Computed values

At the scalar-relativistic r2SCAN level, the Ag + Cs system (two neutral atoms in free space) (lowest electronic state found, relative to the separated-atom limit) (remark: not checked against measurements) shows an energy relative to the separated atoms at R = 0.35 Å of 9400.6 eV, an energy relative to the separated atoms at R = 0.4 Å of 6548.0 eV, an energy relative to the separated atoms at R = 0.45 Å of 4742.2 eV, an energy relative to the separated atoms at R = 0.5 Å of 3511.5 eV, an energy relative to the separated atoms at R = 0.6 Å of 1980.2 eV and an energy relative to the separated atoms at R = 0.7 Å of 1155.4 eV. At the scalar-relativistic CCSD(T) level, the In + Xe system (two neutral atoms in free space) (lowest electronic state found, relative to the separated-atom limit) (remark: not checked against measurements; less sure, as one determinant describes the pair poorly) shows an energy relative to the separated atoms at R = 0.6 Å of 2049.4 eV and an energy relative to the separated atoms at R = 0.8 Å of 765.9 eV. According to scalar-relativistic MP2, the Si + Sn system (two neutral atoms in free space) (lowest electronic state found, relative to the separated-atom limit) (remark: not checked against measurements) has an energy relative to the separated atoms at R = 2.2 Å of -2.252 eV. According to scalar-relativistic CCSD(T), an isolated pair of neutral He and Hf atoms (lowest electronic state found, relative to the separate atoms) (remark: not checked against measurements; lacks spin-orbit coupling, which matters here) has an energy relative to the separated atoms at R = 3.25 Å of 0.058 eV. According to scalar-relativistic r2SCAN, an isolated pair of neutral Na and Fe atoms (lowest electronic state found, relative to the separate atoms) (remark: not checked against measurements) has an energy relative to the separated atoms at R = 0.15 Å of 9826.5 eV, an energy relative to the separated atoms at R = 0.2 Å of 5588.3 eV, an energy relative to the separated atoms at R = 0.25 Å of 3511.6 eV, an energy relative to the separated atoms at R = 0.3 Å of 2379.3 eV, an energy relative to the separated atoms at R = 0.35 Å of 1621.7 eV and an energy relative to the separated atoms at R = 0.4 Å of 1115.0 eV. According to scalar-relativistic MP2, the Se + Ta system (two neutral atoms in free space) (lowest electronic state found, relative to the separated-atom limit) (remark: not checked against measurements) has an energy relative to the separated atoms at R = 0.6 Å of 1534.1 eV, an energy relative to the separated atoms at R = 0.7 Å of 844.4 eV, an energy relative to the separated atoms at R = 0.8 Å of 495.6 eV and an energy relative to the separated atoms at R = 0.9 Å of 303.8 eV. At the scalar-relativistic Hartree-Fock level, the Mo + Hf system (two neutral atoms in free space) (lowest electronic state found, relative to the separated-atom limit) (remark: not checked against measurements) shows an energy relative to the separated atoms at R = 0.35 Å of 10134.5 eV, an energy relative to the separated atoms at R = 0.4 Å of 6944.1 eV, an energy relative to the separated atoms at R = 0.45 Å of 4867.0 eV, an energy relative to the separated atoms at R = 0.5 Å of 3421.3 eV, an energy relative to the separated atoms at R = 0.6 Å of 1790.5 eV and an energy relative to the separated atoms at R = 0.7 Å of 1015.8 eV. According to scalar-relativistic r2SCAN, the Cs + Pt system (two neutral atoms in free space) (lowest electronic state found, relative to the separated-atom limit) (remark: not checked against measurements; lacks spin-orbit coupling, which matters here) has an energy relative to the separated atoms at R = 1.2 Å of 136.6 eV, an energy relative to the separated atoms at R = 1.3 Å of 86.38 eV, an energy relative to the separated atoms at R = 1.4 Å of 54.37 eV, an energy relative to the separated atoms at R = 1.5 Å of 33.72 eV, an energy relative to the separated atoms at R = 1.6 Å of 20.28 eV and an energy relative to the separated atoms at R = 1.8 Å of 5.870 eV. According to scalar-relativistic LDA, an isolated pair of neutral C and Cs atoms (lowest electronic state found, relative to the separate atoms) (remark: not checked against measurements) has an energy relative to the separated atoms at R = 0.45 Å of 937.7 eV, an energy relative to the separated atoms at R = 0.5 Å of 699.1 eV, an energy relative to the separated atoms at R = 0.6 Å of 402.3 eV, an energy relative to the separated atoms at R = 0.7 Å of 245.1 eV, an energy relative to the separated atoms at R = 0.8 Å of 157.1 eV and an energy relative to the separated atoms at R = 0.9 Å of 103.2 eV. At the scalar-relativistic r2SCAN level, the Al + Ag system (two neutral atoms in free space) (lowest electronic state found, relative to the separated-atom limit) (remark: not checked against measurements) shows an energy relative to the separated atoms at R = 1.1 Å of 62.63 eV, an energy relative to the separated atoms at R = 1.2 Å of 39.21 eV, an energy relative to the separated atoms at R = 1.3 Å of 24.73 eV, an energy relative to the separated atoms at R = 1.4 Å of 15.60 eV, an energy relative to the separated atoms at R = 1.5 Å of 9.573 eV and an energy relative to the separated atoms at R = 1.6 Å of 5.559 eV. According to scalar-relativistic PBE0, the Sr + Pd system (two neutral atoms in free space) (lowest electronic state found, relative to the separated-atom limit) (remark: not checked against measurements) has an energy relative to the separated atoms at R = 2.2 Å of -1.713 eV. According to scalar-relativistic Hartree-Fock, the Y + I system (two neutral atoms in free space) (lowest electronic state found, relative to the separated-atom limit) (remark: not checked against measurements) has an energy relative to the separated atoms at R = 0.35 Å of 8179.1 eV, an energy relative to the separated atoms at R = 0.4 Å of 5613.9 eV, an energy relative to the separated atoms at R = 0.45 Å of 4015.0 eV, an energy relative to the separated atoms at R = 0.5 Å of 2982.1 eV, an energy relative to the separated atoms at R = 0.6 Å of 1740.0 eV and an energy relative to the separated atoms at R = 0.7 Å of 1033.9 eV. According to scalar-relativistic PBE0, the Ni + Kr system (two neutral atoms in free space) (lowest electronic state found, relative to the separated-atom limit) (remark: not checked against measurements) has an energy relative to the separated atoms at R = 2 Å of 1.171 eV, an energy relative to the separated atoms at R = 2.2 Å of 0.495 eV, an energy relative to the separated atoms at R = 2.4 Å of 0.211 eV, an energy relative to the separated atoms at R = 2.6 Å of 0.100 eV and an energy relative to the separated atoms at R = 2.8 Å of 0.054 eV. According to scalar-relativistic Hartree-Fock, the Mg + S system (two neutral atoms in free space) (lowest electronic state found, relative to the separated-atom limit) (remark: not checked against measurements) has an energy relative to the separated atoms at R = 0.125 Å of 9840.7 eV, an energy relative to the separated atoms at R = 0.15 Å of 7243.2 eV, an energy relative to the separated atoms at R = 0.2 Å of 4245.4 eV, an energy relative to the separated atoms at R = 0.25 Å of 2668.6 eV, an energy relative to the separated atoms at R = 0.3 Å of 1783.8 eV and an energy relative to the separated atoms at R = 0.35 Å of 1260.9 eV. According to scalar-relativistic Hartree-Fock, an isolated pair of neutral O and Kr atoms (lowest electronic state found, relative to the separate atoms) (remark: not checked against measurements) has an energy relative to the separated atoms at R = 0.15 Å of 9615.0 eV, an energy relative to the separated atoms at R = 0.2 Å of 5572.2 eV, an energy relative to the separated atoms at R = 0.25 Å of 3602.5 eV, an energy relative to the separated atoms at R = 0.3 Å of 2390.8 eV, an energy relative to the separated atoms at R = 0.35 Å of 1630.8 eV and an energy relative to the separated atoms at R = 0.4 Å of 1146.1 eV. According to scalar-relativistic LDA, the N + Si system (two neutral atoms in free space) (lowest electronic state found, relative to the separated-atom limit) (remark: not checked against measurements) has an energy relative to the separated atoms at R = 0.9 Å of 36.00 eV, an energy relative to the separated atoms at R = 1 Å of 18.34 eV, an energy relative to the separated atoms at R = 1.1 Å of 7.192 eV, an energy relative to the separated atoms at R = 1.2 Å of 0.519 eV, an energy relative to the separated atoms at R = 1.3 Å of -3.237 eV and an energy relative to the separated atoms at R = 1.4 Å of -5.142 eV. According to scalar-relativistic CCSD(T), the Cr + As system (two neutral atoms in free space) (lowest electronic state found, relative to the separated-atom limit) (remark: not checked against measurements; less sure, as one determinant describes the pair poorly) has an energy relative to the separated atoms at R = 1.4 Å of 16.70 eV. At the scalar-relativistic r2SCAN level, an isolated pair of neutral Ag and La atoms (lowest electronic state found, relative to the separate atoms) (remark: not checked against measurements; r2SCAN's free La atom has a configuration that isn't the lowest in CCSD(T)) shows an energy relative to the separated atoms at R = 1.8 Å of 7.309 eV, an energy relative to the separated atoms at R = 2 Å of 2.362 eV, an energy relative to the separated atoms at R = 2.2 Å of 0.029 eV and an energy relative to the separated atoms at R = 2.4 Å of -1.149 eV. According to scalar-relativistic LDA, the Mo + Re system (two neutral atoms in free space) (lowest electronic state found, relative to the separated-atom limit) (remark: not checked against measurements; lacks spin-orbit coupling, which matters here) has an energy relative to the separated atoms at R = 1.1 Å of 127.0 eV, an energy relative to the separated atoms at R = 1.2 Å of 73.27 eV, an energy relative to the separated atoms at R = 1.3 Å of 40.39 eV, an energy relative to the separated atoms at R = 1.4 Å of 20.27 eV, an energy relative to the separated atoms at R = 1.5 Å of 8.154 eV and an energy relative to the separated atoms at R = 1.6 Å of 1.074 eV. At the scalar-relativistic PBE0 level, an isolated pair of neutral K and As atoms (lowest electronic state found, relative to the separate atoms) (remark: not checked against measurements) shows an energy relative to the separated atoms at R = 1.8 Å of 4.888 eV, an energy relative to the separated atoms at R = 2 Å of 2.455 eV, an energy relative to the separated atoms at R = 2.2 Å of 0.935 eV, an energy relative to the separated atoms at R = 2.4 Å of -0.137 eV and an energy relative to the separated atoms at R = 2.6 Å of -0.684 eV. At the scalar-relativistic MP2 level, an isolated pair of neutral I and Ir atoms (lowest electronic state found, relative to the separate atoms) (remark: not checked against measurements; lacks spin-orbit coupling, which matters here) shows an energy relative to the separated atoms at R = 2 Å of -0.045 eV and an energy relative to the separated atoms at R = 2.2 Å of -2.141 eV. According to scalar-relativistic Hartree-Fock, the Co + Ge system (two neutral atoms in free space) (lowest electronic state found, relative to the separated-atom limit) (remark: not checked against measurements) has an energy relative to the separated atoms at R = 0.6 Å of 745.2 eV, an energy relative to the separated atoms at R = 0.7 Å of 443.7 eV, an energy relative to the separated atoms at R = 0.8 Å of 269.0 eV, an energy relative to the separated atoms at R = 0.9 Å of 163.7 eV, an energy relative to the separated atoms at R = 1 Å of 101.6 eV and an energy relative to the separated atoms at R = 1.1 Å of 63.98 eV. At the scalar-relativistic MP2 level, the Ne + Ti system (two neutral atoms in free space) (lowest electronic state found, relative to the separated-atom limit) (remark: not checked against measurements) shows an energy relative to the separated atoms at R = 0.9 Å of 69.39 eV, an energy relative to the separated atoms at R = 1 Å of 46.68 eV, an energy relative to the separated atoms at R = 1.1 Å of 30.95 eV, an energy relative to the separated atoms at R = 1.2 Å of 20.21 eV, an energy relative to the separated atoms at R = 1.3 Å of 13.13 eV and an energy relative to the separated atoms at R = 1.4 Å of 8.581 eV. At the scalar-relativistic CCSD(T) level, the Sc + Tc system (two neutral atoms in free space) (lowest electronic state found, relative to the separated-atom limit) (remark: not checked against measurements; less sure, as one determinant describes the pair poorly) shows an energy relative to the separated atoms at R = 1.8 Å of -1.137 eV. At the scalar-relativistic CCSD(T) level, an isolated pair of neutral F and Br atoms (lowest electronic state found, relative to the separate atoms) (remark: not checked against measurements) shows an energy relative to the separated atoms at R = 0.15 Å of 10464.2 eV, an energy relative to the separated atoms at R = 0.2 Å of 6060.3 eV, an energy relative to the separated atoms at R = 0.25 Å of 3889.7 eV, an energy relative to the separated atoms at R = 0.3 Å of 2562.6 eV, an energy relative to the separated atoms at R = 0.35 Å of 1740.5 eV and an energy relative to the separated atoms at R = 0.4 Å of 1218.8 eV. At the scalar-relativistic CCSD(T) level, the K + In system (two neutral atoms in free space) (lowest electronic state found, relative to the separated-atom limit) (remark: not checked against measurements) shows an energy relative to the separated atoms at R = 0.7 Å of 573.0 eV, an energy relative to the separated atoms at R = 0.8 Å of 347.9 eV, an energy relative to the separated atoms at R = 0.9 Å of 222.2 eV, an energy relative to the separated atoms at R = 1 Å of 148.0 eV, an energy relative to the separated atoms at R = 1.1 Å of 101.3 eV and an energy relative to the separated atoms at R = 1.2 Å of 70.22 eV. At the scalar-relativistic Hartree-Fock level, the Na + Xe system (two neutral atoms in free space) (lowest electronic state found, relative to the separated-atom limit) (remark: not checked against measurements) shows an energy relative to the separated atoms at R = 3.25 Å of 0.239 eV, an energy relative to the separated atoms at R = 3.5 Å of 0.166 eV and an energy relative to the separated atoms at R = 3.75 Å of 0.117 eV. At the scalar-relativistic Hartree-Fock level, the Rh + Pt system (two neutral atoms in free space) (lowest electronic state found, relative to the separated-atom limit) (remark: not checked against measurements; lacks spin-orbit coupling, which matters here) shows an energy relative to the separated atoms at R = 1.8 Å of 6.864 eV, an energy relative to the separated atoms at R = 2 Å of 2.794 eV and an energy relative to the separated atoms at R = 2.2 Å of 0.797 eV. According to scalar-relativistic ωB97M-V, a free pair of neutral neon atoms (lowest electronic state found, relative to the separated-atom limit) (remark: the same calculation in r2SCAN missed its lab check on noble gases' repulsion below 80 eV) has an energy relative to the separated atoms at R = 1.4 Å of 6.004 eV, an energy relative to the separated atoms at R = 1.5 Å of 3.778 eV, an energy relative to the separated atoms at R = 1.6 Å of 2.372 eV, an energy relative to the separated atoms at R = 1.8 Å of 0.926 eV, an energy relative to the separated atoms at R = 2 Å of 0.352 eV and an energy relative to the separated atoms at R = 2.2 Å of 0.128 eV. According to scalar-relativistic MP2, the Pd + Bi system (two neutral atoms in free space) (lowest electronic state found, relative to the separated-atom limit) (remark: not checked against measurements) has an energy relative to the separated atoms at R = 0.8 Å of 829.9 eV, an energy relative to the separated atoms at R = 0.9 Å of 513.0 eV, an energy relative to the separated atoms at R = 1 Å of 325.9 eV and an energy relative to the separated atoms at R = 1.1 Å of 211.6 eV. At the scalar-relativistic LDA level, the Be + Na system (two neutral atoms in free space) (lowest electronic state found, relative to the separated-atom limit) (remark: not checked against measurements) shows an energy relative to the separated atoms at R = 0.05 Å of 9150.7 eV, an energy relative to the separated atoms at R = 0.07 Å of 5872.5 eV, an energy relative to the separated atoms at R = 0.1 Å of 3530.6 eV, an energy relative to the separated atoms at R = 0.125 Å of 2492.1 eV, an energy relative to the separated atoms at R = 0.15 Å of 1834.5 eV and an energy relative to the separated atoms at R = 0.2 Å of 1086.5 eV. At the scalar-relativistic MP2 level, the Mg + Ru system (two neutral atoms in free space) (lowest electronic state found, relative to the separated-atom limit) (remark: not checked against measurements; less sure, as one determinant describes the pair poorly) shows an energy relative to the separated atoms at R = 0.6 Å of 574.3 eV and an energy relative to the separated atoms at R = 2 Å of 0.156 eV.